{"formula": "LiVS2", "sg": "C2/m", "xc": "MS2", "density of states within about 0.4 eV of the Fermi level [states/eV per atom]": 0.378, "largest spin moment on one atom [μB]": 1.617}
{"formula": "Sc2AlB3N6", "sg": "P3m1", "case": "with the lattice vectors of Ga2AlB3N6", "xc": "LDA", "density of states within about 0.4 eV of the Fermi level [states/eV per atom]": 0.335}
{"formula": "Ga6NP3Sb2", "sg": "P3m1", "xc": "MS2", "remark": "doubtful", "density of states within about 0.4 eV of the Fermi level [states/eV per atom]": 0.068}
{"formula": "TiReS4", "sg": "P-3m1", "xc": "optB88-vdW", "remark": "doubtful", "density of states within about 0.4 eV of the Fermi level [states/eV per atom]": 0.528}